formula	space group	system	method	remark	work function Φ [eV]	observed
TiAu	-	slab model of the (110) surface, thickness: approx. 7 Å	GGA-PBEsol	-	4.14	-
B2 TiFe (110)	-	16.5 Å slab	GGA-PBEsol	-	4.51	-
delafossite CuRhO₂ (101̄0)	-	3.5 Å slab	GGA-PBEsol	-	5.45	-
sulphur (001)	Pm3̄m	20.3 Å slab	GGA-PBEsol	doubtful: the cells may differ in a second way, such as a distortion that only some of them made, so their differences needn't come from the stated change	5.53	S (Fddd): work function 5.4 eV
GeSi₃C₃Sn (112̄0)	P3m1	8.4 Å slab	GGA-PBE	-	4.66	-
B20 cobalt monosilicide (001)	-	8.8 Å slab	GGA-PBEsol	-	4.60	CoSi (P213): work function 4.87 eV (polycrystal)
Fe₂PtNi (110)	Pmmm	8.5 Å slab	WC	-	5.01	-
Hf3Ge2	P4/mbm	(100) surface, 10.7 Å film	GGA-PBEsol	-	3.93	-
YCo₂B₂ (101)	I4/mmm	13.3 Å slab	r²SCAN	-	4.83	-
TaSiC₂ (101̄0)	P6₃mc	8.3 Å slab	GGA-PBEsol	-	3.89	-
AlZr	P-6m2	(11-20) surface, 9.2 Å film	r²SCAN	-	3.07	-
AuCuSn₂	-	slab model of the (010) surface, thickness ≈ 11 Å, indexed as {0001} in the underlying hexagonal cell, In substituted for the outermost Sn	GGA-PBE	-	4.06	-
TiIrSi₂	-	slab model of the (010) surface, with a thickness of about 9 Å, orientation given in the ordered crystal's own axes	GGA-PBE	-	4.82	-
β-LiPb (110)	-	7.4 Å slab	revPBE	-	3.86	-
ordered Sr₀.₅Ca₀.₅ (110)	P4/mmm	11.5 Å slab	HSE	-	2.60	-
Sc₄COCl₄	-	two-dimensional (2D) nanosheet	PW91	-	4.28	-
MnRh	-	slab model of the (110) surface, thickness: approx. 8 Å	GGA-PBEsol	-	4.67	-
tetragonal tungsten disilicide (110)	-	4.6 Å slab	GGA-PBEsol	-	4.46	WSi2 (I4/mmm): work function 4.7 eV (300 K)
RhCo₄ (110)	I4/m	4.0 Å slab	RPBE	-	3.68	-
Hg₂AsI	R3m	two-dimensional (2D) nanosheet, 2 ML	PBE+D3(BJ)	doubtful	3.70	-
WMoSi4	C2/m	(100) surface, 15.6 Å film	GGA-PBEsol	-	4.52	-
Mo₂Ga₅ (100)	P4/mbm	4.6 Å slab	GGA-PBE	-	4.24	-
palladium monosilicide (001)	P4/nmm	10.1 Å slab	GGA-PBEsol	-	4.05	-
1T-Nb₂CS₂	-	two-dimensional (2D) nanosheet, 2 ML	LDA	-	5.83	-